{"formula": "Cs₂AgTlCl₄F₂", "sg": "I4/mmm, no. 139", "xc": "LDA", "remark": "doubtful: it includes the strain energy of another functional's geometry", "energy of mixing from Cs2AgTlF6 and Cs2AgTlCl6 in the Fm-3m structure [meV/atom]": 31.01}